Computed values

Q: What does PBE give for the (001) surface of Mo2Fe (space group Fmmm) (12.9 Å film)?
A: The work function Φ is 4.9 eV.

Q: What does PBEsol give for the (010) surface of orthorhombic WP2 (11.1 Å film)?
A: The work function Φ is 4.9 eV.

Task: estimate the HSE06 result for the (001) surface of Sr (space group Fm-3m) (12.0 Å film) (remark: doubtful: the k-mesh, or the interpolation on it, may be too coarse).
Answer: work function Φ 2.6 eV
In the lab, Sr (Fm-3m) shows a work function of 2.74 eV (mean of literature values, surface cleanliness less certain).

Q: What does r2SCAN give for the (010) surface of W2Mo (space group Cmmm) (19.1 Å film)?
A: The work function Φ is 4.0 eV.

Task: estimate the PBE result for the (0001) surface of Ta2NbCo9 (space group P-3m1) (6.3 Å film).
Answer: work function Φ 4.9 eV

Task: estimate the PBEsol result for the (100) surface of ReGe2 (space group C2/m) (8.0 Å film).
Answer: work function Φ 4.7 eV

Q: What does PBE give for Nb substituting for W in a sheet of WTe2 (25% Nb)?
A: The work function Φ is 4.6 eV.

Task: estimate the WC result for the (110) surface of full-Heusler CrCo2Al (8.0 Å film) (remark: doubtful).
Answer: work function Φ 4.7 eV